Within HSE06+D3(BJ), InGa3Te2S2 (space group P3m1, #156) (at p = 6 GPa) is found to have a volume per atom of 22.8 Å³ per atom.

ZnZr3N4 (space group I4/mmm, #139) (using the MgZr3N4 cell parameters) was studied in GGA-PBEsol, where its calculated energy gap equals 0.00 eV.